Simulation summary

AlTaO4 (P-4m2), at 4.5 GPa | PBEsol | cell parameter a: 3.368 Å | cell parameter along the c axis: 5.052 Å | density: 7.880 g cm⁻³ | mean nearest-neighbor separation: 1.904 Å | avg. NN distance at the Al site (4 neighbors): 1.902 Å; vs experiment: AlTaO4 (alumotantite, Pbcn) at ambient pressure: density 7.47 g/cm³
BaCaZrTiO6 (F-43m) | HSE06 | calculated minimum direct band gap: 3.912 eV